freestanding (0001)-oriented film of wurtzite ZnO (P63mc, 7 cation layers thick), 2×2 cell, 2 pairs of OH⁻ (+ face) and H⁺ (− face), 1 Zn → Ca per 36 Å² cell, dopants mid-film in the middle layers
functional: PBEsol on r²SCAN+rVV10 geometries
remark: not checked against measurements
solution energy (taking up rock-salt CaO and giving off wurtzite ZnO): 0.638 eV per Ca